Computed values

formula, space group, case, theory, remark, surface energy σ [J/m2]
(0001) InAlTe₃ surface, R3̄, thickness t = 19.5 Å, PET-MAD-S 1.6 (machine-learned potential), -, 0.02
Ta3CN2, Ama2, "(010) surface, 13.6 Å film", PET-OMat-S (machine-learned potential), -, 3.00
(0 1 0) Ga₅AsSb₄ surface, Cm, thickness t = 8.5 Å, r²SCAN+rVV10, doubtful: it includes the strain energy of another functional's geometry, 0.68
(101̄0) epsilon-tantalum mononitride surface, P6̄2m, thickness t = 10.6 Å, r2SCAN, doubtful: it includes the strain energy of another functional's geometry, 3.54
(0 1 0) YTaSi₂ surface, Pmc2₁, thickness t = 10.6 Å, RPBE, doubtful: it includes the strain energy of another functional's geometry, 1.29
(0 1 0) Al₂B₂N₃P surface, Cm, thickness t = 6.7 Å, PBE+D3, doubtful: it includes the strain energy of another functional's geometry, 1.06
Bi₂O₂S (bismuth oxysulphide), I4/mmm, "(1 0 1)-oriented surface, thickness t = 7.4 Å", PET-OMat-S (machine-learned potential), -, 0.31
Hf3C2N, Immm, "(010) surface, 6.8 Å film", PBEsol, -, 1.93